Calculated properties

- Sr2SeTe [R-3m, rhombohedral]: TASK theoretical band gap 3.09 eV
- Cd2STe [Pmn2_1, orthorhombic], pressurized to 2 GPa: DFT-PBEsol (remark: without LO-TO splitting) highest zone-center phonon frequency 284 cm⁻¹
- ZrTi3Cu4 [P4mm, tetragonal]: DFT-HSE06 density of states within about 0.2 eV of the Fermi level 0.539 states/eV per atom
- Pb2Zn4S5Se [R3m, rhombohedral]: DFT-HSE06 theoretical band gap 1.26 eV